Calculated properties

Crystal & Case & Theory & Remark & Phonon thermal conductivity at 300 K and a defect density of 1 × 10²¹ cm⁻³ [W/m·K] \\
\hline
3C-SiC & Si-site Sb, q = +1, no scattering by free electrons or holes & r2SCAN + T-matrix and Boltzmann transport & this method missed its lab check on dopants that give free carriers; the defect's scattering is probably a little low; may not be converged in the phonon mesh; rough, as it's largely extrapolated to long waves & 71.7 \\